First-principles data

r²SCAN gives cubic perovskite VSrO<sub>3</sub> (pressure: 12 GPa) an electronic density of states near the Fermi level (within about 0.2 eV) of 0.293 states/eV per atom and a spin polarization near E<sub>F</sub> of 64.75 %.
r²SCAN gives monoclinic Si<sub>8</sub>C<sub>5</sub>Ge<sub>3</sub> [No. 8] (uniaxially strained by +2.4% along [001], zero transverse strain) an electronic density of states near the Fermi level (within about 0.4 eV) of 0.102 states/eV per atom and an axial stress under uniaxial loading (tensile positive) of 6.327 GPa.
SevenNet-l3i5 (machine-learned potential) predicts that monoclinic Al<sub>6</sub>WZr [No. 12] (biaxially strained by +2% in the (001) plane) has a strain energy per atom of 4.766 meV/atom and a half-trace of the in-plane stress tensor (compression negative) of 2.344 GPa.
PBE+D2 gives trigonal ZrCdCSe [No. 156] ([0001] axis strained uniaxially by -2%) a cell volume per atom of 21.8 Å^3/atom.
AM05 gives BaSrZr2O6 [Amm2] (+1.2% uniaxial strain along [001]) an electron band mass of 0.53 m₀.
PBEsol gives monoclinic Ag<sub>3</sub>LiCl<sub>4</sub> [No. 12] (biaxially strained by -1.5% in the (001) plane) an electron band mass of 0.30 m₀.
GW (G0W0 from PBE) gives wurtzite LiCl a computed smallest valence-to-conduction band gap at the same k-point of 8.829 eV. When LiCl (NaCl structure, Fm-3m) is measured, the band gap is 9.4 eV.
LDA predicts that 3R-MoS<sub>2</sub> [No. 160] (biaxially strained by -2% in the (0001) plane) has a computed smallest valence-to-conduction band gap at the same k-point of 2.016 eV.